Simulation summary

PET-OMat-S (machine-learned potential) gives Fe1 Nb1 Ti2 V2 (C2/m, no. 12) (-1.5% equibiaxial strain in (100)) (remark: without LO-TO splitting) a maximum zone-center phonon frequency (no LO-TO splitting) of 387 1/cm.
PET-MAD-S 1.6 (machine-learned potential) gives Au1 Mg4 Pd2 Rh1 (R-3m, no. 166) (uniaxially strained by +1% along [0001]) (remark: without LO-TO splitting) a maximum zone-center phonon frequency (no LO-TO splitting) of 292 1/cm.
SevenNet-0 (machine-learned potential) predicts that ordered Mg0.25Cd0.5Zn0.25Te (R3m, no. 160) (remark: without LO-TO splitting) has a maximum zone-center phonon frequency (no LO-TO splitting) of 251 1/cm.
HSE06 hybrid DFT predicts that Li3 Zn1 (I4/mmm, no. 139) (remark: without LO-TO splitting) has a maximum zone-center phonon frequency (no LO-TO splitting) of 385 1/cm.
DFT-LDA predicts that ordered Mg0.25Zn0.75S0.5Te0.5 (R3m, no. 160) (remark: without LO-TO splitting) has a maximum zone-center phonon frequency (no LO-TO splitting) of 343 1/cm.
MACE-MPA-0 (machine-learned potential) gives As4 Ga7 Sb3 (R3m, no. 160) (remark: without LO-TO splitting) a maximum zone-center phonon frequency (no LO-TO splitting) of 235 1/cm.
GGA-PBEsol gives Au2In2SnSb (P-4m2) (remark: without LO-TO splitting) a maximum zone-center phonon frequency (no LO-TO splitting) of 138 1/cm.
HSE06 hybrid DFT gives Pd3 Pt2 (I4/mmm, no. 139) (+1.5% biaxial strain parallel to (110), zero out-of-plane strain) (remark: without LO-TO splitting) a maximum zone-center phonon frequency (no LO-TO splitting) of 187 1/cm.
MACE-MPA-0 (machine-learned potential) predicts that ordered ZnS0.5Te0.5 (P3m1, no. 156) (uniaxially strained by +1% along [11-20]) (remark: without LO-TO splitting) has a maximum zone-center phonon frequency (no LO-TO splitting) of 285 1/cm.
r2SCAN meta-GGA gives ordered Cs0.5Rb0.5AlS2 (C2, no. 5) (uniaxially strained by -1% along [010]) (remark: without LO-TO splitting) a maximum zone-center phonon frequency (no LO-TO splitting) of 528 1/cm.
HSE06 hybrid DFT gives Cd1 O6 Pb1 Y2 (R3, no. 146) (using the CdBi2PbO6 cell parameters) (remark: without LO-TO splitting) a maximum zone-center phonon frequency (no LO-TO splitting) of 520 1/cm.
GGA-PBEsol gives Ba2 H4 Pt1 (I4/mmm, no. 139) (remark: without LO-TO splitting) a maximum zone-center phonon frequency (no LO-TO splitting) of 1968 1/cm.
PET-OMat-S (machine-learned potential) gives Al1 Bi1 Te1 Zn1 (R3m, no. 160) (remark: without LO-TO splitting) a maximum zone-center phonon frequency (no LO-TO splitting) of 295 1/cm.
EAM (force field) gives Ag1 Cu3 Ni1 (Imm2, no. 44) (-3% equibiaxial strain in (001)) (remark: without LO-TO splitting) a maximum zone-center phonon frequency (no LO-TO splitting) of 265 1/cm.
r2SCAN meta-GGA predicts that Mn2P (I4/mcm) (+2.4% shear strain between [001] and [110]) (remark: without LO-TO splitting) has a maximum zone-center phonon frequency (no LO-TO splitting) of 504 1/cm.
GGA-PBEsol gives strontium fluoride (SrF2) (P-62m, no. 189) (using the BaF2 cell parameters) (remark: without LO-TO splitting) a maximum zone-center phonon frequency (no LO-TO splitting) of 291 1/cm. Measurements on unstrained SrF2 (fluorite, Fm-3m) find a highest zone-centre phonon of 383 cm⁻¹ (300 K).
GGA-PBEsol predicts that CdHgZn2Te4 (R3m) (remark: without LO-TO splitting) has a maximum zone-center phonon frequency (no LO-TO splitting) of 184 1/cm.
vdW-DF3-opt1 gives Hf1 O6 Pb1 Sc2 (R3, no. 146) (remark: without LO-TO splitting) a maximum zone-center phonon frequency (no LO-TO splitting) of 665 1/cm.
r2SCAN meta-GGA predicts that Ba1 Br3 Cs1 (Pnma, no. 62) (remark: without LO-TO splitting) has a maximum zone-center phonon frequency (no LO-TO splitting) of 146 1/cm.
rVV10 gives ordered Sn0.25Ge0.75Te (P3m1, no. 156) (remark: without LO-TO splitting) a maximum zone-center phonon frequency (no LO-TO splitting) of 181 1/cm.
r2SCAN meta-GGA gives Bi1 Cl6 In1 K2 (R3, no. 146) (remark: without LO-TO splitting) a maximum zone-center phonon frequency (no LO-TO splitting) of 242 1/cm.
GGA-PBEsol predicts that ordered Sn0.6Si0.4 (Imm2, no. 44) (uniaxially strained by -1% along [010]) (remark: without LO-TO splitting) has a maximum zone-center phonon frequency (no LO-TO splitting) of 376 1/cm.
HISS predicts that Ca1 Co2 Zr2 (I4/mmm, no. 139) (remark: without LO-TO splitting) has a maximum zone-center phonon frequency (no LO-TO splitting) of 260 1/cm.
PET-MAD-S 1.6 (machine-learned potential) predicts that La2InCd (P4/mmm) (remark: without LO-TO splitting) has a maximum zone-center phonon frequency (no LO-TO splitting) of 107 1/cm.